Relaxed structures from a DFT study of these cases:
- O on C's site with added H near the interface of SiO2 on 4H-SiC(11-20)
- O on C's site near the interface of SiO2 on 4H-SiC(11-20)

They can include metastable forms and reference structures, such as a clean host or a free molecule. Learned potentials proposed many of the starting structures, and made any amorphous part.

A periodic cell (C79H5O58Si106, charge +3), relaxed in r2SCAN:
248
Lattice="10.6618 0 0 0 10.0772 0 0.455 0.5969 26.1351" pbc="T T T"
C 8.109 2.128 0.51
Si 2.827 0.184 0.595
C 2.837 2.096 0.571
C 4.564 7.092 0.638
Si 6.358 7.629 0.643
C 6.426 9.534 0.606
Si 8.142 0.238 0.706
Si 1.032 2.647 0.747
Si 6.338 2.742 0.743
Si 4.58 5.199 0.682
C 10.063 7.231 0.737
C 1.095 9.532 0.73
C 0.948 4.545 0.764
C 6.348 4.613 0.792
Si 9.931 5.359 0.758
Si 1.185 7.663 0.878
Si 9.033 2.74 2.115
Si 0.141 0.184 2.227
Si 5.472 0.171 2.157
C 5.478 2.056 2.245
Si 3.711 2.685 2.162
C 3.704 4.57 2.222
C 7.291 7.122 2.209
Si 3.745 7.727 2.228
Si 9.064 7.781 2.227
C 3.694 9.63 2.177
C 9.034 9.671 2.224
C 0.139 2.068 2.254
C 9.046 4.632 2.252
Si 1.926 5.175 2.266
Si 7.261 5.235 2.28
C 2.007 7.051 2.365
Si 2.833 0.185 3.737
C 2.821 2.075 3.732
C 8.158 2.102 3.711
C 6.382 9.629 3.714
Si 8.152 0.212 3.753
Si 1.039 2.695 3.78
Si 6.373 2.699 3.763
C 1.043 4.577 3.807
C 6.374 4.587 3.798
Si 4.6 5.215 3.759
Si 9.933 5.225 3.786
C 4.636 7.113 3.762
C 9.943 7.126 3.772
Si 1.064 7.732 3.819
Si 6.405 7.745 3.751
C 1.058 9.622 3.752
Si 0.167 0.186 5.303
Si 5.498 0.183 5.275
C 0.161 2.073 5.321
C 5.496 2.074 5.305
Si 3.717 2.701 5.277
Si 9.048 2.71 5.275
C 3.72 4.588 5.307
C 9.05 4.594 5.32
Si 1.945 5.218 5.324
Si 7.272 5.224 5.314
C 1.956 7.112 5.345
C 7.285 7.118 5.297
Si 3.733 7.739 5.297
Si 9.057 7.747 5.305
C 3.724 9.627 5.283
C 9.049 9.637 5.287
Si 2.837 0.186 6.825
Si 8.169 0.189 6.83
C 2.834 2.078 6.828
C 8.166 2.081 6.829
Si 6.389 2.705 6.836
Si 4.616 5.221 6.838
Si 9.948 5.226 6.845
C 4.624 7.116 6.839
C 9.953 7.12 6.843
Si 6.399 7.744 6.829
C 1.062 9.63 6.843
C 6.394 9.63 6.818
Si 1.057 2.704 6.852
C 1.061 4.591 6.866
C 6.391 4.591 6.855
Si 1.067 7.742 6.864
C 0.172 2.081 8.405
C 5.502 2.08 8.382
Si 3.725 2.703 8.362
Si 9.059 2.708 8.369
C 3.731 4.591 8.386
C 9.064 4.595 8.384
Si 1.956 5.223 8.394
Si 7.29 5.226 8.376
C 1.962 7.119 8.408
C 7.295 7.12 8.372
Si 3.733 7.745 8.363
Si 9.073 7.747 8.373
C 3.733 9.631 8.368
C 9.064 9.634 8.369
Si 0.177 10.266 8.383
Si 5.507 10.266 8.356
C 2.839 2.079 9.908
C 8.165 2.083 9.916
Si 1.059 2.707 9.946
Si 6.393 2.709 9.913
C 1.075 4.596 9.945
C 6.401 4.597 9.924
Si 4.63 5.224 9.906
Si 9.96 5.224 9.911
C 4.634 7.119 9.908
C 9.972 7.119 9.917
Si 1.085 7.75 9.94
Si 6.41 7.755 9.889
C 1.071 9.638 9.933
C 6.399 9.639 9.897
Si 2.842 10.259 9.903
Si 8.179 10.269 9.899
Si 3.715 2.71 11.431
Si 9.05 2.709 11.449
C 9.071 4.596 11.448
Si 7.305 5.232 11.439
C 7.301 7.128 11.434
Si 3.742 7.745 11.398
Si 9.088 7.758 11.433
C 9.074 9.64 11.432
Si 5.505 10.278 11.422
C 5.49 2.094 11.472
C 10.819 2.095 11.515
C 3.745 4.617 11.469
Si 1.961 5.222 11.483
C 2.001 7.119 11.522
C 3.745 9.607 11.458
Si 10.845 10.277 11.473
O 4.772 7.022 12.758
C 2.784 2.068 12.912
Si 6.447 7.771 12.936
C 6.396 9.634 12.934
C 8.125 2.07 12.991
Si 6.386 2.74 12.997
C 1.11 4.629 13.047
C 6.409 4.637 13.011
Si 4.638 5.177 13
Si 9.976 5.238 12.966
C 9.97 7.124 12.967
Si 1.065 7.772 13.036
C 1.063 9.638 13.024
Si 8.172 10.245 12.955
Si 2.827 10.263 12.994
Si 1.051 2.733 13.071
H 2.966 7.496 14.308
Si 3.618 2.645 14.425
C 3.888 9.747 14.381
Si 9.014 2.733 14.46
C 9.058 4.62 14.482
Si 7.319 5.315 14.514
C 7.276 7.18 14.479
Si 9.059 7.716 14.475
C 9.045 9.567 14.451
Si 10.763 10.215 14.54
Si 5.594 10.304 14.489
C 10.765 2.036 14.613
C 5.423 2.121 14.55
C 3.78 4.586 14.574
Si 2.007 5.31 14.598
C 1.948 7.201 14.637
H 8.558 9.95 15.357
H 2.933 2.226 15.665
Si 3.845 8.618 15.69
O 5.57 2.759 15.831
O 0.981 4.994 15.812
O 9.78 6.934 15.777
O 6.272 9.534 15.799
O 6.439 5.09 15.876
Si 10.044 5.295 15.927
O 0.598 9.452 15.9
O 8.481 2.335 15.971
O 0.365 2.418 16.019
Si 5.008 4.338 16.018
O 4.889 7.433 15.956
Si 6.484 7.887 16.009
Si 1.396 8.099 16.282
O 2.806 8.786 16.845
Si 9.706 2.789 16.979
O 9.61 4.42 17.222
O 4.31 4.597 17.422
O 7.184 7.544 17.408
O 1.018 7.216 17.576
O 9.711 2.053 18.375
Si 4.43 4.269 19.013
Si 7.072 8.11 18.959
O 5.568 8.724 18.966
Si 1.379 7.637 19.129
O 8.358 9.084 19.115
O 3.915 2.78 19.272
O 2.955 7.953 19.292
O 5.991 4.373 19.394
O 0.394 8.89 19.396
O 3.671 10.366 19.536
O 3.546 5.317 19.838
Si 4.177 8.878 19.798
Si 9.286 2.158 19.94
O 7.727 2.518 20.052
O 1.146 6.393 20.133
Si 9.65 9.282 20.095
Si 3.249 1.661 20.212
O 7.198 7.077 20.179
O 1.652 1.889 20.262
O 9.613 0.729 20.58
Si 6.81 3.706 20.626
O 10.163 3.226 20.766
Si 2.362 5.627 20.903
Si 0.969 2.879 21.344
O 7.7 4.841 21.331
O 9.592 8.408 21.432
O 4.474 8.562 21.352
O 1.793 4.255 21.501
Si 7.152 6.322 21.616
O 5.77 3.191 21.724
O 3.697 1.69 21.763
O 2.99 6.508 22.11
O 5.625 6.328 22.158
Si 4.366 7.319 22.383
Si 4.956 2.161 22.636
O 0.978 2.194 22.827
O 8.07 6.942 22.8
Si 8.923 8.31 22.879
O 5.86 0.886 22.993
O 7.929 9.525 23.219
Si 7.151 0.661 23.922
O 8.054 2.011 23.921
O 4.419 7.904 23.889
O 4.507 2.877 24.006
O 10.041 3.755 24.038
O 10.118 8.255 23.983
Si 0.848 3.092 24.16
O 2.202 3.999 24.344
O 7.591 4.556 24.422
Si 8.638 3.295 24.712
Si 3.637 3.668 25.087
Si 3.973 8.363 25.353
Si 10.303 8.969 25.403
O 6.469 10.507 25.411
O 4.322 5.096 25.506
Si 7.783 5.803 25.469
O 7.472 7.432 25.458
O 0.985 9.962 25.541
O 3.876 10.002 25.463
O 9.186 10.134 25.536
O 0.749 2.441 25.651
H 6.016 2.895 25.72
O 9.392 5.663 25.658
O 2.483 7.757 25.696
H 1.926 5.532 26.022

A periodic cell (C79H5O58Si106, net moment 1 μB), relaxed in r2SCAN:
248
Lattice="10.6618 0 0 0 10.0772 0 0.455 0.5969 26.1351" pbc="T T T"
C 8.114 2.121 0.518
Si 2.831 0.167 0.604
C 2.856 2.09 0.555
C 4.577 7.093 0.647
Si 8.139 0.225 0.726
Si 4.593 5.204 0.705
C 10.076 7.23 0.731
Si 6.368 7.637 0.662
C 1.111 9.521 0.741
C 6.437 9.534 0.656
Si 1.047 2.641 0.75
Si 6.346 2.741 0.763
C 0.959 4.538 0.759
C 6.358 4.612 0.806
Si 9.945 5.361 0.765
Si 1.2 7.676 0.872
Si 9.05 2.737 2.122
Si 0.157 0.179 2.212
Si 5.479 0.156 2.182
C 0.152 2.064 2.248
Si 3.727 2.676 2.166
C 3.715 4.56 2.225
C 7.303 7.118 2.214
Si 3.749 7.723 2.236
Si 9.079 7.779 2.225
C 3.704 9.627 2.182
C 9.048 9.666 2.229
C 5.489 2.045 2.252
C 9.057 4.628 2.252
Si 1.942 5.17 2.269
Si 7.279 5.234 2.293
C 2.014 7.04 2.353
Si 2.836 0.174 3.734
C 2.829 2.066 3.724
C 8.17 2.094 3.71
C 6.395 9.621 3.73
Si 8.166 0.201 3.756
Si 1.048 2.686 3.779
Si 6.388 2.689 3.772
C 1.053 4.567 3.801
C 6.386 4.578 3.8
Si 4.614 5.205 3.764
Si 9.947 5.218 3.788
C 4.649 7.105 3.757
C 9.954 7.119 3.77
Si 1.074 7.724 3.806
Si 6.417 7.738 3.755
C 1.065 9.614 3.751
Si 0.177 0.171 5.297
Si 5.508 0.17 5.28
C 0.171 2.061 5.312
C 5.506 2.063 5.306
Si 3.727 2.686 5.276
Si 9.06 2.696 5.279
C 3.73 4.576 5.301
C 9.062 4.583 5.316
Si 1.956 5.206 5.319
Si 7.287 5.211 5.319
C 1.967 7.101 5.326
C 7.299 7.106 5.295
Si 3.743 7.728 5.289
Si 9.069 7.736 5.303
C 3.732 9.617 5.275
C 9.059 9.627 5.292
Si 2.847 0.169 6.819
Si 8.179 0.173 6.832
C 2.844 2.063 6.819
C 8.175 2.067 6.827
Si 1.066 2.686 6.847
Si 6.399 2.687 6.842
Si 4.628 5.205 6.834
Si 9.96 5.209 6.844
C 4.638 7.1 6.82
C 9.966 7.105 6.837
Si 1.079 7.728 6.847
Si 6.412 7.729 6.826
C 1.071 9.616 6.837
C 6.403 9.616 6.821
C 1.072 4.574 6.854
C 6.403 4.576 6.851
Si 3.748 7.728 8.344
C 0.182 2.062 8.391
C 5.514 2.062 8.381
Si 3.736 2.681 8.361
Si 9.068 2.686 8.373
C 3.744 4.571 8.373
C 9.077 4.575 8.378
Si 1.968 5.204 8.384
Si 7.303 5.205 8.377
C 1.976 7.1 8.37
C 7.311 7.1 8.359
Si 9.085 7.728 8.373
C 3.74 9.614 8.352
C 9.073 9.615 8.37
Si 0.187 10.247 8.384
Si 5.518 10.245 8.362
C 2.852 2.055 9.894
C 8.179 2.059 9.914
Si 1.071 2.677 9.937
Si 6.404 2.68 9.925
C 1.089 4.568 9.925
C 6.419 4.573 9.918
Si 4.647 5.2 9.899
Si 9.976 5.2 9.909
C 4.658 7.095 9.869
C 9.987 7.096 9.908
Si 1.098 7.729 9.903
Si 6.436 7.733 9.886
C 1.078 9.616 9.926
C 6.411 9.617 9.898
Si 2.857 10.232 9.902
Si 8.19 10.242 9.912
Si 3.759 7.728 11.349
Si 3.73 2.671 11.432
C 3.762 4.585 11.449
C 9.094 4.567 11.443
Si 7.325 5.205 11.441
C 2.003 7.102 11.427
C 7.34 7.102 11.42
Si 9.122 7.73 11.449
C 3.749 9.581 11.432
C 9.083 9.612 11.446
Si 5.512 10.243 11.441
C 5.508 2.063 11.47
C 10.834 2.06 11.49
Si 9.067 2.676 11.454
Si 1.979 5.203 11.462
Si 10.858 10.24 11.492
O 4.851 6.964 12.649
C 2.803 2.017 12.891
Si 6.459 7.752 12.919
C 8.147 2.037 12.992
Si 1.086 2.697 13.029
Si 6.394 2.683 13.031
C 1.131 4.582 13.021
C 6.441 4.591 12.998
Si 4.67 5.115 12.984
Si 10.008 5.21 12.965
C 10.016 7.093 12.998
Si 1.139 7.745 13.012
C 1.069 9.61 13.048
C 6.383 9.608 12.96
Si 2.863 10.195 13.035
Si 8.165 10.208 12.986
H 3.168 6.925 13.497
C 2.379 7.055 14.229
Si 3.645 2.549 14.419
Si 9.041 2.719 14.444
C 3.791 9.647 14.439
C 5.437 2.041 14.541
C 3.815 4.486 14.546
C 9.083 4.6 14.475
Si 2.079 5.284 14.536
Si 7.333 5.296 14.501
C 7.266 7.152 14.459
Si 9.049 7.695 14.495
C 9.08 9.545 14.482
C 10.792 2.056 14.558
Si 5.457 10.209 14.552
Si 10.795 10.238 14.586
Si 3.459 8.152 15.309
H 8.549 9.909 15.369
H 2.924 2.181 15.647
O 1.018 5.22 15.779
O 4.817 7.316 15.773
O 6.288 9.484 15.792
O 0.438 2.544 15.932
O 5.544 2.687 15.868
O 6.47 5.013 15.86
Si 10.055 5.317 15.911
O 9.595 6.897 15.865
O 8.556 2.317 15.979
Si 5.029 4.27 15.983
Si 6.346 7.848 15.958
O 0.599 9.827 16.117
Si 1.071 8.298 16.505
O 2.677 8.362 16.716
Si 9.799 2.801 16.937
O 9.698 4.42 17.223
O 4.311 4.615 17.378
O 7.026 7.499 17.399
O 0.605 7.589 17.892
O 9.84 2.053 18.344
Si 7.029 8.118 18.91
Si 4.319 4.424 18.977
O 5.541 8.763 19.023
O 8.348 9.077 19.038
O 3.859 2.936 19.328
Si 1.245 7.929 19.343
O 2.84 8.187 19.361
O 5.833 4.62 19.491
O 3.776 10.519 19.606
O 7.718 2.822 19.7
O 3.335 5.47 19.702
O 0.384 9.246 19.73
Si 9.224 2.284 19.827
Si 4.159 8.987 19.83
Si 9.494 9.438 20.148
Si 3.238 1.785 20.248
O 7.204 7.134 20.177
O 1.632 1.956 20.267
O 1.051 6.656 20.332
Si 6.776 3.822 20.533
O 9.239 0.879 20.593
O 10.117 3.283 20.725
Si 2.274 5.753 20.902
Si 0.918 2.957 21.319
O 7.679 4.887 21.324
O 4.433 8.624 21.386
O 1.705 4.358 21.456
O 9.393 8.543 21.462
O 5.892 3.073 21.63
Si 7.144 6.373 21.602
O 3.655 1.847 21.809
O 5.613 6.371 22.128
O 3.009 6.517 22.127
Si 4.364 7.36 22.39
Si 4.98 2.223 22.631
O 0.946 2.256 22.791
O 8.048 6.943 22.821
Si 8.837 8.346 22.939
O 5.784 0.908 23.062
O 7.803 9.504 23.323
O 8.019 2.018 23.931
O 4.442 7.909 23.903
Si 7.082 0.69 23.991
O 4.589 3.036 23.962
O 10.082 8.29 23.978
O 10.028 3.75 24.052
Si 0.846 3.106 24.161
O 2.219 3.991 24.321
O 7.595 4.561 24.436
Si 8.627 3.288 24.738
Si 3.655 3.694 25.088
Si 3.985 8.357 25.371
Si 10.314 8.993 25.409
O 4.311 5.127 25.525
Si 7.791 5.802 25.492
O 7.479 7.429 25.472
O 0.994 9.952 25.511
O 3.881 9.994 25.462
O 9.175 10.138 25.543
O 6.431 10.562 25.478
O 0.766 2.443 25.641
H 6.016 2.928 25.736
O 9.401 5.662 25.663
O 2.499 7.741 25.691
H 1.94 5.533 26.025

A periodic cell (C79H5O58Si106, charge +2, net moment 1 μB), relaxed in r2SCAN:
248
Lattice="10.6618 0 0 0 10.0772 0 0.455 0.5969 26.1351" pbc="T T T"
C 8.109 2.128 0.509
Si 2.813 0.175 0.604
C 2.835 2.095 0.571
C 4.56 7.096 0.642
C 6.425 9.537 0.622
Si 8.127 0.23 0.704
Si 4.58 5.205 0.694
C 10.058 7.238 0.733
Si 6.353 7.642 0.653
C 1.095 9.531 0.744
Si 1.031 2.654 0.759
Si 6.338 2.744 0.75
C 0.946 4.549 0.764
C 6.347 4.615 0.798
Si 9.933 5.37 0.762
Si 1.182 7.687 0.877
Si 9.033 2.749 2.115
Si 0.138 0.193 2.208
Si 5.46 0.17 2.154
C 5.474 2.058 2.246
Si 3.711 2.689 2.164
C 3.698 4.572 2.224
C 7.282 7.128 2.215
Si 3.73 7.733 2.232
Si 9.057 7.791 2.219
C 3.687 9.636 2.184
C 9.027 9.678 2.221
C 0.133 2.077 2.256
C 9.039 4.64 2.252
Si 1.925 5.183 2.268
Si 7.261 5.244 2.286
C 1.995 7.053 2.363
Si 2.815 0.19 3.729
Si 8.143 0.218 3.742
C 2.81 2.081 3.73
C 8.149 2.11 3.71
Si 6.394 7.754 3.749
C 6.373 9.637 3.721
Si 1.028 2.703 3.777
Si 6.368 2.705 3.761
C 1.032 4.584 3.807
C 6.365 4.594 3.799
Si 4.594 5.221 3.758
Si 9.926 5.235 3.783
C 4.626 7.121 3.766
C 9.93 7.136 3.775
Si 1.05 7.742 3.808
C 1.043 9.631 3.755
Si 0.152 0.192 5.289
Si 5.483 0.191 5.266
C 0.147 2.083 5.319
C 5.482 2.083 5.303
Si 3.704 2.707 5.27
Si 9.036 2.717 5.269
C 3.706 4.597 5.306
C 9.037 4.604 5.319
Si 1.932 5.227 5.317
Si 7.262 5.232 5.311
C 1.94 7.122 5.344
C 7.271 7.128 5.304
Si 3.717 7.748 5.289
Si 9.042 7.758 5.298
C 3.708 9.636 5.283
C 9.033 9.648 5.293
Si 2.819 0.194 6.812
Si 8.151 0.199 6.821
C 2.816 2.088 6.826
C 8.149 2.092 6.828
Si 1.039 2.712 6.842
Si 6.372 2.712 6.826
Si 4.6 5.23 6.83
Si 9.932 5.235 6.838
C 4.606 7.125 6.84
C 9.934 7.131 6.849
Si 6.381 7.754 6.824
C 1.043 9.641 6.844
C 6.375 9.641 6.826
C 1.044 4.6 6.864
C 6.374 4.601 6.854
Si 1.048 7.754 6.854
Si 0.155 0.198 8.371
Si 5.486 0.199 8.352
C 0.152 2.092 8.401
C 5.482 2.091 8.376
Si 3.705 2.711 8.351
Si 9.039 2.716 8.361
C 3.711 4.6 8.384
C 9.045 4.605 8.384
Si 1.936 5.233 8.384
Si 7.272 5.236 8.366
C 1.94 7.13 8.407
C 7.275 7.131 8.38
Si 3.712 7.755 8.354
Si 9.052 7.758 8.37
C 3.711 9.641 8.367
C 9.041 9.645 8.376
C 2.816 2.089 9.905
C 8.145 2.094 9.915
Si 1.036 2.716 9.934
Si 6.373 2.714 9.895
C 1.055 4.606 9.942
C 6.381 4.606 9.921
Si 4.609 5.233 9.895
Si 9.941 5.234 9.902
C 4.614 7.127 9.909
C 9.947 7.13 9.928
Si 1.06 7.761 9.93
Si 6.389 7.767 9.891
C 1.045 9.649 9.931
C 6.375 9.649 9.912
Si 2.818 10.268 9.889
Si 8.155 10.278 9.899
C 5.468 2.096 11.45
Si 3.693 2.713 11.42
Si 9.031 2.715 11.441
C 9.05 4.607 11.449
Si 7.288 5.255 11.416
Si 3.71 7.756 11.382
Si 9.067 7.768 11.447
C 9.04 9.65 11.448
Si 5.484 10.282 11.433
C 10.797 2.108 11.507
C 3.725 4.624 11.466
Si 1.939 5.234 11.472
C 1.974 7.129 11.515
C 7.274 7.15 11.455
C 3.722 9.613 11.454
Si 10.812 10.287 11.46
O 4.755 7.022 12.768
C 2.76 2.07 12.91
Si 6.367 2.747 12.947
C 8.105 2.073 12.989
C 1.095 4.642 13.045
C 6.383 4.635 12.986
Si 4.612 5.202 12.982
Si 9.97 5.249 12.954
C 9.948 7.133 12.993
Si 1.053 7.783 13.04
Si 6.41 7.782 12.966
C 1.017 9.649 13
C 6.365 9.649 13.002
Si 8.156 10.246 12.984
Si 2.778 10.254 12.969
Si 1.03 2.744 13.057
H 2.993 7.536 14.303
C 3.847 9.694 14.318
Si 3.599 2.684 14.393
Si 7.368 5.281 14.39
Si 5.499 0.368 14.477
C 5.406 2.223 14.472
Si 9.007 2.711 14.453
C 9.062 4.595 14.481
C 7.278 7.139 14.474
Si 9.047 7.72 14.517
C 9.034 9.57 14.502
Si 10.77 10.22 14.541
C 10.759 2.039 14.595
C 3.747 4.62 14.564
Si 1.981 5.373 14.586
C 1.984 7.239 14.597
H 8.531 9.939 15.407
H 2.996 2.231 15.671
O 5.71 2.931 15.71
O 0.969 5.028 15.807
O 9.69 6.911 15.83
O 6.387 5.286 15.887
Si 10.036 5.302 15.935
Si 4.324 8.905 15.904
O 0.737 9.509 15.867
O 8.489 2.322 15.972
O 0.373 2.436 15.999
Si 4.942 4.364 15.988
O 4.88 7.367 16.007
O 5.731 9.792 16.004
Si 6.45 7.012 16.117
Si 1.664 8.219 16.214
O 3.026 8.96 16.81
Si 9.72 2.78 16.97
O 9.602 4.41 17.22
O 4.336 4.613 17.425
O 1.207 7.321 17.478
O 7.165 7.253 17.512
O 9.736 2.035 18.358
O 5.579 8.662 18.917
Si 4.459 4.278 19.025
Si 7.061 8.01 18.985
Si 1.421 7.662 19.067
O 8.358 8.972 19.058
O 3.899 2.809 19.277
O 2.97 8.024 19.313
O 6.027 4.365 19.375
O 0.37 8.851 19.358
O 3.809 10.4 19.573
O 3.607 5.362 19.829
Si 4.232 8.882 19.812
Si 9.299 2.122 19.923
O 7.749 2.521 20.028
O 1.185 6.378 20.025
Si 9.628 9.217 20.067
Si 3.284 1.668 20.235
O 1.679 1.841 20.267
O 7.15 7.067 20.265
O 9.57 0.671 20.528
Si 6.834 3.697 20.627
O 10.186 3.174 20.753
Si 2.378 5.639 20.858
Si 0.997 2.859 21.335
O 4.553 8.522 21.347
O 1.814 4.249 21.42
O 7.71 4.828 21.353
O 9.563 8.365 21.416
O 5.771 3.18 21.693
Si 7.136 6.292 21.692
O 3.699 1.72 21.789
O 2.973 6.53 22.073
O 5.607 6.271 22.227
Si 4.366 7.301 22.402
Si 4.973 2.174 22.657
O 1 2.209 22.823
O 8.066 6.935 22.842
Si 8.919 8.312 22.888
O 5.873 0.897 22.993
O 7.925 9.534 23.188
Si 7.161 0.662 23.939
O 8.055 2.021 23.914
O 4.393 7.91 23.889
O 4.53 2.914 24.006
O 10.041 3.75 24.026
O 10.122 8.275 23.972
Si 0.853 3.099 24.168
O 2.214 4 24.328
O 7.596 4.562 24.425
Si 8.641 3.297 24.726
Si 3.639 3.675 25.102
Si 3.964 8.366 25.367
Si 10.31 8.993 25.401
O 6.461 10.502 25.406
O 4.318 5.106 25.512
Si 7.784 5.806 25.485
O 7.469 7.434 25.467
O 0.98 9.965 25.517
O 3.874 10.004 25.466
O 9.157 10.129 25.521
O 0.751 2.453 25.653
H 6.013 2.902 25.728
O 9.394 5.659 25.659
O 2.481 7.751 25.699
H 1.928 5.54 26.028

A periodic cell (C79H5O58Si106, charge +1), relaxed in r2SCAN:
248
Lattice="10.6618 0 0 0 10.0772 0 0.455 0.5969 26.1351" pbc="T T T"
C 8.109 2.127 0.509
Si 2.813 0.172 0.604
C 2.834 2.093 0.57
C 4.56 7.094 0.639
C 6.426 9.537 0.623
Si 8.127 0.229 0.706
Si 4.58 5.203 0.694
C 10.058 7.237 0.732
Si 6.353 7.641 0.653
C 1.094 9.529 0.743
Si 1.031 2.652 0.76
Si 6.338 2.743 0.751
C 0.946 4.548 0.764
C 6.348 4.615 0.797
Si 9.933 5.369 0.763
Si 1.182 7.686 0.878
Si 9.034 2.749 2.118
Si 0.139 0.192 2.21
Si 5.461 0.169 2.156
C 5.475 2.058 2.245
Si 3.711 2.688 2.166
C 3.699 4.572 2.222
C 7.282 7.127 2.213
Si 3.732 7.732 2.232
Si 9.059 7.791 2.221
C 3.688 9.636 2.18
C 9.028 9.678 2.22
C 0.133 2.076 2.256
C 9.04 4.64 2.251
Si 1.926 5.183 2.27
Si 7.262 5.244 2.287
C 1.996 7.053 2.362
Si 2.817 0.189 3.729
Si 8.145 0.217 3.745
C 2.811 2.082 3.728
C 8.15 2.11 3.708
C 6.374 9.638 3.718
Si 1.029 2.703 3.78
Si 6.368 2.705 3.763
C 1.034 4.584 3.806
C 6.366 4.594 3.798
Si 4.595 5.221 3.761
Si 9.927 5.235 3.786
C 4.628 7.121 3.762
C 9.932 7.136 3.773
Si 1.053 7.742 3.811
Si 6.395 7.754 3.751
C 1.045 9.631 3.753
Si 0.154 0.193 5.293
Si 5.485 0.192 5.269
C 0.149 2.083 5.317
C 5.484 2.084 5.301
Si 3.705 2.708 5.273
Si 9.038 2.718 5.273
C 3.708 4.598 5.304
C 9.039 4.605 5.318
Si 1.933 5.228 5.321
Si 7.263 5.233 5.314
C 1.942 7.123 5.342
C 7.273 7.129 5.301
Si 3.719 7.749 5.292
Si 9.044 7.759 5.301
C 3.71 9.637 5.277
C 9.035 9.649 5.29
Si 2.822 0.195 6.814
Si 8.154 0.199 6.825
C 2.819 2.09 6.822
C 8.151 2.093 6.826
Si 1.042 2.713 6.847
Si 6.374 2.713 6.83
Si 4.602 5.232 6.834
Si 9.934 5.236 6.842
C 4.609 7.127 6.837
C 9.937 7.132 6.846
Si 6.384 7.756 6.828
C 1.046 9.642 6.84
C 6.378 9.642 6.821
C 1.046 4.602 6.862
C 6.377 4.603 6.852
Si 1.051 7.755 6.858
Si 0.161 0.199 8.377
Si 5.489 0.2 8.354
C 0.155 2.094 8.399
C 5.485 2.093 8.372
Si 3.707 2.713 8.356
Si 9.042 2.717 8.366
C 3.714 4.603 8.38
C 9.047 4.607 8.382
Si 1.939 5.235 8.389
Si 7.274 5.238 8.371
C 1.943 7.132 8.404
C 7.277 7.133 8.376
Si 3.716 7.76 8.358
Si 9.056 7.76 8.375
C 3.713 9.645 8.357
C 9.045 9.647 8.372
C 2.82 2.092 9.899
C 8.148 2.096 9.912
Si 1.041 2.717 9.939
Si 6.374 2.715 9.901
C 1.058 4.608 9.939
C 6.383 4.609 9.918
Si 4.611 5.238 9.9
Si 9.944 5.237 9.907
C 4.614 7.132 9.906
C 9.95 7.133 9.925
Si 1.066 7.765 9.938
Si 6.39 7.771 9.894
C 1.052 9.651 9.925
C 6.38 9.652 9.904
Si 2.829 10.268 9.896
Si 8.159 10.279 9.903
C 5.472 2.099 11.443
Si 3.694 2.713 11.427
Si 9.036 2.716 11.445
C 9.053 4.609 11.445
Si 7.288 5.258 11.422
Si 3.715 7.771 11.393
Si 9.067 7.773 11.448
C 3.72 9.625 11.438
C 9.053 9.654 11.441
Si 5.484 10.281 11.435
C 10.803 2.109 11.504
C 3.728 4.625 11.459
Si 1.944 5.237 11.475
C 1.977 7.132 11.514
C 7.274 7.153 11.451
Si 10.826 10.286 11.468
O 4.759 7.019 12.745
C 2.764 2.069 12.902
C 8.113 2.076 12.984
Si 6.366 2.74 12.954
C 1.095 4.642 13.041
C 6.386 4.635 12.985
Si 4.613 5.202 12.981
Si 9.971 5.251 12.955
C 9.946 7.134 12.989
Si 1.055 7.787 13.047
Si 6.401 7.804 12.964
C 1.026 9.648 12.999
C 6.382 9.663 12.984
Si 2.818 10.233 13.017
Si 8.157 10.247 12.979
Si 1.046 2.74 13.058
H 2.976 7.568 14.306
Si 3.607 2.644 14.402
Si 9.012 2.711 14.45
Si 7.36 5.292 14.396
C 3.808 9.721 14.366
C 5.417 2.204 14.471
C 9.059 4.597 14.479
C 7.27 7.149 14.464
Si 9.04 7.727 14.512
C 9.042 9.574 14.496
Si 10.787 10.212 14.545
Si 5.445 10.4 14.468
C 10.765 2.037 14.597
C 3.751 4.616 14.552
Si 1.99 5.372 14.582
C 1.975 7.232 14.599
H 8.525 9.942 15.394
H 2.985 2.285 15.693
O 5.729 2.94 15.702
O 0.968 5.022 15.799
O 9.681 6.912 15.825
O 6.379 5.307 15.883
Si 10.037 5.307 15.926
Si 4.274 8.934 15.864
O 0.734 9.497 15.881
O 8.494 2.326 15.973
O 0.378 2.433 16.005
Si 4.946 4.368 15.966
O 4.84 7.361 15.999
O 5.771 9.716 15.975
Si 6.409 7.058 16.096
Si 1.668 8.206 16.223
O 3.028 8.869 16.871
Si 9.725 2.788 16.962
O 9.609 4.416 17.218
O 4.335 4.595 17.414
O 1.166 7.303 17.484
O 7.143 7.27 17.498
O 9.732 2.051 18.361
O 5.576 8.678 18.941
Si 4.454 4.263 19.005
Si 7.053 8.014 18.965
Si 1.408 7.643 19.059
O 8.357 8.97 19.056
O 3.918 2.785 19.273
O 2.96 7.976 19.349
O 6.017 4.366 19.38
O 0.378 8.848 19.375
O 3.75 10.375 19.567
O 3.587 5.326 19.825
Si 4.212 8.869 19.807
Si 9.291 2.124 19.919
O 7.74 2.516 20.039
O 1.163 6.36 20.027
Si 9.627 9.217 20.06
Si 3.273 1.659 20.224
O 7.152 7.066 20.25
O 1.672 1.861 20.265
O 9.567 0.672 20.522
Si 6.825 3.697 20.625
O 10.171 3.172 20.768
Si 2.366 5.633 20.851
Si 0.986 2.865 21.339
O 1.796 4.256 21.444
O 7.701 4.829 21.353
O 9.558 8.372 21.417
O 4.539 8.533 21.352
O 5.766 3.182 21.701
Si 7.131 6.298 21.675
O 3.699 1.706 21.779
O 2.971 6.524 22.065
O 5.603 6.279 22.215
Si 4.358 7.303 22.392
Si 4.966 2.169 22.65
O 0.998 2.204 22.826
O 8.058 6.937 22.834
Si 8.913 8.312 22.884
O 5.869 0.897 22.995
O 7.921 9.534 23.194
Si 7.157 0.663 23.941
O 8.054 2.02 23.915
O 4.386 7.902 23.887
O 4.518 2.903 24.004
O 10.041 3.748 24.029
O 10.114 8.272 23.972
Si 0.852 3.098 24.168
O 2.211 4.001 24.331
O 7.598 4.561 24.426
Si 8.64 3.295 24.728
Si 3.638 3.671 25.102
Si 3.963 8.362 25.364
Si 10.308 8.991 25.401
O 6.459 10.505 25.408
O 4.321 5.101 25.51
Si 7.784 5.805 25.485
O 7.469 7.433 25.466
O 0.978 9.963 25.515
O 3.872 10.001 25.463
O 9.157 10.129 25.522
O 0.751 2.452 25.653
H 6.015 2.906 25.726
O 9.395 5.659 25.658
O 2.479 7.749 25.698
H 1.928 5.539 26.027
